| Crystal | Symmetry | System | Method | Remark | Result |
|---|---|---|---|---|---|
| fluorinated m-HfO₂(-111) slab with 18.3 F atoms per nm² of surface | - | C atom (bonded to N and 2 C; one of 2 alike) of intact adsorbed benzotriazole, adsorbed at an areal density of 0.76/nm² | PBEsol ΔSCF on r2SCAN+rVV10 geometries | not checked against measurements; the surface is metastable, as it has a lower form; a bond of the surface opens | core-level C 1s binding-energy shift (relative to C bonded to N and 2 C in gaseous benzotriazole, a mean over 2 such atoms) 1.17 eV |
| quartz (silicon(IV) oxide) | P3₂21 | Ge atom occupying a Si lattice site next to a Si-site vacancy, lowest formation energy configuration for each q | DD-r2SCAN | depends on the cell's size; the supercell may bias an open shell's anisotropy; not checked against measurements | slope of the formation energy with tensile biaxial strain in the (001) plane (charge -1, Fermi level at the valence band top) 199 meV/%; slope of the formation energy with tensile strain under uniaxial stress along [100] (charge -1, Fermi level at the valence band top, minimum over orientations) -58 meV/%; slope of the formation energy with tensile strain under uniaxial stress along [100] (charge -1, Fermi level at the valence band top, maximum over orientations) 308 meV/% |